DFT results

Calculations on Cu4InB6Se6 (R-3) with r2SCANh yield a formation enthalpy of -0.23 eV atom⁻¹.
With r2SCAN+U, we obtain for monoclinic lanthanum copper oxide (LaCu2O4) (C2/m) a formation enthalpy of -1.83 eV atom⁻¹.